crystal	space group	case	method	remark	surface energy [J/m2]
TiNbMo5	Fmm2	(010) surface, 11.2 Å film	PET-OMAD-S (machine-learned potential)	-	2.6
orthorhombic CsRbTe3	Cmc21	(110) surface, 20.5 Å thick	AM05	doubtful: it includes the strain energy of another functional's geometry	0.1
monoclinic Mg2Ga2Al3	C2/m	(100) surface, 4.7 Å thick	r2SCAN meta-GGA	-	0.8
tetragonal LaPd2SbP	P4/nmm	(100) surface, 4.5 Å thick	MS-B86bl	doubtful: it includes the strain energy of another functional's geometry	0.8
Ta4AlSi	I422	(100) surface, 12.4 Å film	r2SCAN meta-GGA	-	3.1
orthorhombic HgZnS2	Pna21	(100) surface, 10.2 Å thick	r2SCAN+D4+SOC	doubtful: it includes the strain energy of another functional's geometry	0.4
IrTe5	C2/m	(010) surface, 4.1 Å film	r2SCAN meta-GGA	-	0.3
cubic ScZrRuFe	F-43m	(110) surface, 11.1 Å thick	HSE06 hybrid DFT	doubtful: it includes the strain energy of another functional's geometry	1.4
Pt2PdSn6	P-3m1	(10-10) surface, 15.7 Å film	DFT-LDA	doubtful: it includes the strain energy of another functional's geometry	1.0
monoclinic Zr2AlSi2	C2/c	(010) surface, 10.4 Å thick	rMS-RPBEl	doubtful: it includes the strain energy of another functional's geometry	1.6
tetragonal Ba2LaRh	P4/nmm	(101) surface, 8.0 Å thick	HSE12s	doubtful: it includes the strain energy of another functional's geometry	0.5
orthorhombic TiNb2	Cmcm	(001) surface, 9.5 Å thick	GGA-PBEsol	-	2.1
hexagonal Zr3Co2PtAl3	P-62m	(10-10) surface, 6.0 Å thick	GGA-PBEsol	-	2.3
tetragonal RuNi2Cu2Al5	P4/mmm	(110) surface, 4.2 Å thick	GGA-PBEsol	-	1.8
Gd2AgZn	P4/mmm	(110) surface, 10.1 Å film	GGA-PBEsol	-	1.1
K2CN2	C2/m	(100) surface, 5.4 Å film	HISS	doubtful: it includes the strain energy of another functional's geometry	0.2
monoclinic Ti5MoC6	C2/m	(010) surface, 4.6 Å thick	WC	doubtful: it includes the strain energy of another functional's geometry	3.9
trigonal Mn2Ga2Si	P-3m1	(0001) surface, 10.0 Å thick	HSE06 hybrid DFT	doubtful: it includes the strain energy of another functional's geometry	1.1
trigonal TlCrVI6	P312	(11-20) surface, 7.1 Å thick	MACE-MPA-0 (machine-learned potential)	-	0.1
hexagonal Cu3In	P63/mmc	(0001) surface, 6.4 Å thick	MS-PBEl	doubtful: it includes the strain energy of another functional's geometry	1.1
monoclinic LaBS3	P21/m	(100) surface, 15.1 Å thick	DFT-LDA	doubtful: it includes the strain energy of another functional's geometry	0.3
hexagonal TiCo3	P63/mmc	(0001) surface, 6.2 Å thick	PBEsol+SOC	-	2.6
tetragonal Ag4Cu	P4/nmm	(100) surface, 8.6 Å thick	PET-MAD-S 1.6 (machine-learned potential)	-	1.1
rhombohedral TaW2Mo2	R-3m	(0001) surface, 13.7 Å thick	DFT-LDA	doubtful: it includes the strain energy of another functional's geometry	3.5
triclinic RbBi2Br7	P-1	(010) surface, 9.1 Å thick	r2SCAN meta-GGA	doubtful: it includes the strain energy of another functional's geometry	0.1
monoclinic MgHgS2	Cm	(010) surface, 7.6 Å thick	r2SCAN meta-GGA	-	0.4
orthorhombic Hf2IrSi2	Immm	(100) surface, 7.5 Å thick	r2SCAN+SOC	doubtful: it includes the strain energy of another functional's geometry	2.6
TiHfNbC3	I4mm	(110) surface, 6.7 Å film	GGA-PBEsol	-	1.7
trigonal Co2Ag	P-3m1	(10-10) surface, 6.8 Å thick	EAM (force field)	-	1.3
tetragonal TaAu	P4/mmm	(101) surface, 11.8 Å thick	GGA-PBEsol	-	1.9
rhombohedral AgCu2Al4	R-3m	(0001) surface, 15.3 Å thick	DFT-LDA	doubtful: it includes the strain energy of another functional's geometry	0.9
D024 ZrPd3	P63/mmc	(10-11) surface, 9.7 Å film	GGA-PBEsol	-	2.4